copper (Fm$\bar{3}$m, #225), substrate-free layer, 1.14 nm thick, parallel to the (110) plane, 9 layers of atoms, upper face decorated with ordered nitrogen adatoms (5.5 nm⁻²), J ∥ [001], T = 300 K by RPBE on rescaled r2SCAN geometries (remark: not checked against measurements) -> ballistic conductance per unit width for a Fermi level shift of -0.2 eV 7.47 G₀/nm, ballistic conductance per unit width for a Fermi level shift of -0.1 eV 8.64 G₀/nm, ballistic conductance per unit width for a Fermi level shift of +0.1 eV 8.49 G₀/nm, ballistic conductance per unit width for a Fermi level shift of +0.2 eV 9.05 G₀/nm
nickel (Fm$\bar{3}$m, #225), substrate-free layer, 0.73 nm thick, parallel to the (110) plane, 6-layer slab at 300 K, current in the [1$\bar{1}$0] direction by r2SCAN on rescaled PBEsol geometries (remark: not checked against measurements) -> ballistic conductance per unit width for a Fermi level shift of -0.2 eV 14.2 G₀/nm, ballistic conductance per unit width for a Fermi level shift of -0.1 eV 15.0 G₀/nm, ballistic conductance per unit width for a Fermi level shift of +0.1 eV 14.7 G₀/nm, ballistic conductance per unit width for a Fermi level shift of +0.2 eV 14.6 G₀/nm